Calculated properties

Tl2GeCl5Br (space group I4mm)
functional: DFT-HSE06
energy of formation: -0.97 eV/atom

Y₅C (space group R3̄m), on the lattice of La5C
functional: r2SCAN+D3(BJ)
density of states within about 0.2 eV of the Fermi level: 1.311 states/eV per atom